Compound  Space group  System  Method  Result
MnAlB<sub>4</sub>  Pbam  -  r²SCAN  volume 8.4 Å3/atom
Li2Zn3Sn2S8  P-4  start: r²SCAN  GW (G0W0@r²SCAN)  computed VBM–CBM gap 3.26 eV
Nb<sub>2</sub>O<sub>5</sub>  C2/m  -  r²SCAN+rVV10  incompressibility 103 GPa
RhSF  P4<sub>2</sub>/mmc  -  r²SCAN  volume 14.5 Å3/atom
MgTi<sub>2</sub>N<sub>3</sub>  C2/m  -  r²SCAN  volume 9.6 Å3/atom
CaIr  I4<sub>1</sub>/amd  -  r²SCAN  volume 24.2 Å3/atom
PbCu<sub>2</sub>O<sub>4</sub>  I4<sub>1</sub>/a  -  r²SCAN+U  density 8.67 g/cm3
La<sub>2</sub>N<sub>3</sub>  I-43d  -  r²SCAN  density 7.06 g/cm3; decomposition energy (negative if stable) 116 meV/atom; cohesive energy 5.57 eV per atom